Calculated properties

alpha-Cu3V2O8 (space group P-1) | GGA-PBEsol (remark: doubtful: the cells may be in different spin or electronic states, so their differences needn't come from the stated change) | spin polarization around the Fermi energy -37.26 % | largest on-site spin moment 0.505 μB
MnAu3, thin (100)-oriented layer, roughly 8 Å in thickness, outermost Au sites occupied by Ag | HSE (remark: doubtful) | spin polarization around the Fermi energy -15.10 %